Computed values

formula & case & theory & remark & total energy relative to the AbC AbC-stacked bilayer [meV per unit cell] & vertical distance between the nearest atomic planes of adjacent layers [angstrom] & electrostatic potential offset between vacuum plateaus (top minus bottom) [mV] \\
\hline
a bilayer of HfSSe (S-Hf-Se from the bottom) on HfS2 midway between AbC AbC and AbC BcA stacking & sites lettered from the bottom, anions in capitals, strained to a common lattice & r²SCAN+rVV10 & not checked against measurements & 22.77 & 3.173 & -35.1 \\